First-principles data

compound	symmetry	case	method	remark	result
AgCuPt<sub>2</sub>Mn<sub>4</sub>	C222, no. 21	+3% (001) biaxial strain, out-of-plane dimension fixed	PBEsol+DMFT	-	largest lasting moment of a d shell in the paramagnet 3.823 μB; largest instantaneous moment of a d shell 3.931 μB
Mo<sub>2</sub>ZrSe<sub>8</sub>	P-3m1, no. 164	-	LDA	-	volume 26.0 Å³/atom
HgCd<sub>2</sub>S<sub>2</sub>Te	Cm, no. 8	at 1 GPa	r2SCAN	-	calculated band gap 0.48 eV
MgAgAs-type PtTiGe	-	-	SCAN+rVV10	-	calculated band gap 1.18 eV
Mo<sub>13</sub>Nb<sub>3</sub>	Amm2, no. 38	at 20 GPa	PBEsol	-	volume 14.7 Å³/atom
SnCo<sub>2</sub>Fe	P4/mmm, no. 123	-	PBEsol	-	lattice constant a 4.058 Å; lattice constant c 3.125 Å; density 9.434 g/cm³; mean distance to the nearest neighbour 2.561 Å; shortest distance from Fe to its first shell of neighbours 2.561 Å; longest distance from Fe to its first shell of neighbours 3.125 Å
GaMo<sub>3</sub>C<sub>2</sub>	P6<sub>3</sub>/mmc, no. 194	-	SevenNet-0 (machine-learned potential)	without LO-TO splitting	highest zone-center phonon 595 cm-1
Ni<sub>3</sub>Co<sub>2</sub>	C2/m, no. 12	-	PBEsol+SOC	-	magnetic moment 1.03 μB/atom
cinnabar (HgS)	-	+1.5% (11-20) biaxial strain, out-of-plane dimension fixed	r²SCAN+D3(BJ)	-	energy relative to the unstrained cell 1.728 meV/atom; mean in-plane stress, positive in tension 0.807 GPa
In<sub>3</sub>Ir<sub>4</sub>Fe	P4/mmm, no. 123	-	HSE06	-	density of states within about 0.2 eV of the Fermi level 0.257 states/eV per atom; spin polarisation near the Fermi level -17.32 %; largest spin moment on one atom 3.759 μB
Al<sub>4</sub>Ni<sub>3</sub>Co<sub>2</sub>	Pmmm, no. 47	-	PET-OMat-S (machine-learned potential)	-	lowest optical phonon at the zone centre (negative if imaginary) -108.1 cm⁻¹
LiS	P6<sub>3</sub>/mmc, no. 194	-	r2SCAN	-	electron effective mass 0.54 m_e